Calculated properties

HfV5 [P-3m1] by PBEsol -> K0 164 GPa
CuBTeSe [Cc] by PBEsol+U -> K0 84 GPa